Q: What does r2SCAN give for SrZrP₂ (R3̄m)?
A: The dip position in the reflection spectrum is 440 nm and the dip reflectivity R_dip is 24 %.

Task: estimate the r2SCAN result for TiNb₃Ir₄ (P4/mmm).
Answer: colour parameter L* 80, CIELAB a* (+ red, − green) -1, color parameter b* -3 and CIELAB chroma 3

Task: estimate the r2SCAN+rVV10 result for RbK₂VSe₄ (I4̄2m).
Answer: energy separation ΔE to the next valence band 0.03 eV

Task: estimate the r2SCAN+U result for Mn₃FeSn₂(PO₄)₆ (P1).
Answer: density-of-states mass of conduction electrons 4.7 m_e, conduction band effective density of states Nc at 300 K 2.6e+20 per cm³, energy of the next same-spin conduction band above the lowest conduction band 0.93 eV, separation between Ec↑ and Ec↓ 1.35 eV, mh 3.5 m_e and hole density-of-states effective mass 2.4 m_e

Q: What does r2SCAN+rVV10 give for RaAg₂GeSe₄ (I222)?
A: The distance to the convex hull is 0.0 meV per atom, the E_coh per atom is 3.68 eV atom⁻¹, the crystal density is 6.30 g/cm3 and the formation energy E_f calculated with spin–orbit coupling (SOC) is -0.814 eV atom⁻¹.

Q: What does r2SCAN+rVV10 give for C₈H₅NiS₃Se₂ (P2₁)?
A: The electron mass 10° off the [101] direction is 8.4 m_e, the electron effective mass along [010] is 16 m_e and the electron mass 26° off the [101̄] direction is 19 m_e.

Task: estimate the r2SCAN result for ScFeZn4 (F-43m).
Answer: Vzz(Sc) 0.57 ×10²¹ V/m², η of the EFG at Sc 0.00, Sc quadrupolar coupling constant CQ (absolute value) 3.04 MHz, highest Sc NQR frequency 0.652 MHz, Vzz(Fe) 3.39 ×10²¹ V/m² and η of the EFG at Fe 0.00

Task: estimate the r2SCAN result for Mg3RhAu2In3 (P-62m).
Answer: Vzz(In) -8.25 ×10²¹ V/m², η of the EFG at In 0.05, In quadrupolar coupling constant CQ (absolute value) 154 MHz and highest In NQR frequency 25.7 MHz